| Formula | Symmetry | Functional | Remark | Energy of mixing from ScInN2 and ScAlN2 in the Pmmn structure [meV/atom] |
|---|---|---|---|---|
| ordered Sc₀.₅Al₀.₂₅In₀.₂₅N | Pmm2 | PBE | doubtful: it includes the strain energy of another functional's geometry | 66.25 |